[LAK on r2SCAN geometries] amorphous InGaZnO4 (cooled at 270 K/ps), Ga atom (bonded to 4 O; 3.08 Å from the defect) (the lower in coupling of 2 such) at an O vacancy holding two H (charge 0; as two H on metals; the missing O was bonded to 2 In and 2 Ga; nearest metals Ga at 1.8 Å, In at 2.1 Å, Ga at 2.4 Å, In at 2.5 Å and In at 3.6 Å) (remark: such values missed their lab check; a learned potential made the glass): quadrupole coupling C_Q of ⁷¹Ga = 14.6 MHz